When tetragonal Eu3IBrF4 (space group No. 107) is calculated with r2SCAN+rVV10, the bulk modulus is 41 GPa. We ran r2SCAN+rVV10 on orthorhombic Ba-Ca-Cd-Bi compound Ba4CaCdBi4 (space group No. 23) and found that its bulk modulus is 30 GPa. When orthorhombic lanthanum scandium sulfide LaScS3 (space group No. 62) is calculated with DFT-PBE, the bulk modulus is 73 GPa. When rhombohedral iron chromium oxide FeCrO3 (space group No. 148) is calculated with r2SCAN+U, the bulk modulus is 222 GPa. We ran r2SCAN+rVV10 on rhombohedral thallium thulium bismuth telluride Tl5Tm2Bi3Te10 (space group No. 166) and found that its bulk modulus is 36 GPa. We ran DFT-r2SCAN on cubic Eu-Sc-Ir compound EuScIr4 (space group No. 216) and found that its bulk modulus is 207 GPa. We ran DFT-r2SCAN on Zr3Ni2PtGa3 (space group P-62m) and found that its bulk modulus is 158 GPa. We ran DFT-r2SCAN on triclinic hafnium zirconium oxide Hf3ZrO8 (space group No. 1) and found that its bulk modulus is 218 GPa. We ran DFT-r2SCAN on tetragonal niobium iron phosphide NbFe2P2 (space group No. 139) and found that its bulk modulus is 246 GPa. We ran r2SCAN+rVV10 on monoclinic cesium silver cadmium oxide CsAgCdO2 (space group No. 13) and found that its bulk modulus is 36 GPa. We ran DFT-r2SCAN on LuZnSi (space group P-6m2) and found that its bulk modulus is 97 GPa. We ran DFT-r2SCAN on V2WB2P2 (space group P63/mmc) and found that its bulk modulus is 245 GPa.